Calculated properties

PdGe (111) on top of YPd3 (110) by r2SCAN+rVV10 => separation work 3.12 J/m2, minimum interfacial distance 2.34 Å, contact potential difference (CPD) 0.23 eV
P-4m2 Ga2AsP(100) [zincblende (110)] on P-4m2 InGaP2(112) [zincblende (110)], fit 3 by r2SCAN+rVV10 (remark: not checked against measurements) => valence-band offset (Ga2AsP minus InGaP2) 0.15 eV, conduction-band offset (Ga2AsP minus InGaP2) 0.15 eV
AlP (110) on top of AlInN2 (100) [wurtzite (11-20)] by r2SCAN+rVV10 => separation work 1.74 J/m2, minimum interfacial distance 1.81 Å, interface dipole potential step ΔV 1.48 eV
TaTe4 (100) on top of Ti4O5 (001) by r2SCAN+rVV10 => separation work 1.05 J/m2, minimum interfacial distance 2.77 Å, contact potential difference (CPD) 2.77 eV
ZrSi2 on BP(001) by DFT-r2SCAN => interfacial energy σ 0.79 J/m2
Ti3Au on diamond (110) by DFT-r2SCAN => interfacial energy σ 2.70 J/m2
Hf3Ge2 on c-BN(110) by DFT-r2SCAN => interfacial energy σ 3.38 J/m2
B substituting for Si at the PtSi(001)/Si(001) interface, areal density 0.84 × 10¹⁴ cm⁻² by DFT-HSE06 (remark: another sort of site lies lower; an idealized interface; the same calculation in r2SCAN failed its lab check) => segregation energy relative to bulk silicon -0.83 eV, impurity segregation energy (interface minus bulk PtSi) -1.04 eV, E(impurity in PtSi) − E(impurity in Si) 0.21 eV, n-type SBH modulation by the interfacial dopant, relative to the undoped contact 0.04 eV
amorphous Zr0.9Al0.1O1.95 on GaN by r2SCAN with hybrid band edges (remark: a learned potential made the glass) => valence-band offset (GaN minus Zr0.9Al0.1O1.95) 1.034 eV
Hf3Y deposited on HfSiO4 by DFT-r2SCAN (remark: a learned potential made the glass; this method failed a lab check: effective work function on HfO₂) => Φm,eff 3.706 eV
AlIn deposited on ZrO2 by DFT-r2SCAN (remark: a learned potential made the glass) => work function Φ of the detached electrode 4.092 eV, work per unit area to separate the interface without relaxation 1.459 J/m2
ErS on AlN (0001) by DFT-r2SCAN => interfacial energy σ 0.77 J/m2
WC (10-10) on top of Sr2TiO4 (001) by r2SCAN+rVV10 => minimum interfacial distance 2.83 Å, interface dipole potential step ΔV 1.72 eV
β-Al0.75In0.5Ga0.75O3/β-Al0.25In0.5Ga1.25O3 on β-Al0.75In0.5Ga0.75O3(001) by a dielectric-dependent hybrid + spin-orbit coupling (remark: this method failed a lab check: barrier for holes) => valence-band offset (β-Al0.75In0.5Ga0.75O3 minus β-Al0.25In0.5Ga1.25O3) -0.118 eV
R-3m KPrO2(10-14) on I-43d Sc4C3(100) by r2SCAN+rVV10 with HSE06 band edges (remark: 4f levels left out) => valence-band offset (KPrO2 minus Sc4C3) -4.13 eV, conduction-band offset (KPrO2 minus Sc4C3) -0.07 eV
Pb on GaN (10-10) by r2SCAN with HSE06 band edges (remark: this method failed its lab check) => Ec − EF at the interface 1.12 eV, EF − Ev at the interface 2.03 eV [experiment: Pb on GaN: Schottky barrier for electrons 0.73 eV ((0001) face, laterally homogeneous, extrapolated to n=1, I/V)]